crystal & symmetry & case & method & result \\
\hline
1T-SnSe2 & P-3m1 & - & LDA (VWN) & calculated energy gap between occupied and unoccupied states 0.178 eV \\
ordered Al$_{0.5}$Ga$_{0.5}$As & Cm, #8 & (010)-oriented surface, 6.0 Å film & PBE+D3(BJ) & E$_{vac}$ − E$_{CBM}$ 4.32 eV \\
InGaTe2 & R-3m & neutral In vacancy, 28-atom cell & PBEsol+D3(BJ) & electronic density of states near the Fermi level (within about 0.4 eV) 0.357 states/eV per atom \\
B$_{2}$O$_{3}$ & R-3c, #167 & 2D slab, 1 layer & r²SCAN+rVV10 & hole effective mass m$_{h}$* harmonically averaged over directions 1.223 mₑ \\
ordered W$_{0.5}$Mo$_{0.5}$O$_{2}$ & Cm, #8 & 2D slab, 1 layer & PBE+D3(BJ) & E$_{f}$ -1.84 eV per atom \\
Hf$_{2}$Zr$_{4}$CN$_{5}$ & P3m1, #156 & - & GGA-PBEsol & a 3.222 Å; cell parameter along the c axis 15.77 Å \\
ordered In$_{0.2}$Ga$_{0.4}$Al$_{0.4}$As$_{0.8}$P$_{0.2}$ & Cm, #8 & - & MACE-MPA-0 (machine-learned potential) & Voigt–Reuss–Hill shear modulus 32.37 GPa; Hill-averaged Young's modulus 84.22 GPa; highest zone-center phonon frequency of the computed cell 391.0 1/cm; mixing enthalpy with respect to Cm InGa$_{2}$Al$_{2}$As$_{5}$ and Cm InGa$_{2}$Al$_{2}$P$_{5}$ 4.164 meV per atom; polycrystalline Poisson's ratio ν (Hill average) 0.301; Vickers hardness H$_{V}$ from an empirical formula 4.888 GPa \\
rhombohedral B4C & R-3m & neutral B vacancy (next to 5 B and 1 C), 30-atom cell, C-rich & MACE-MPA-0 (machine-learned potential) & formation energy 2.74 eV \\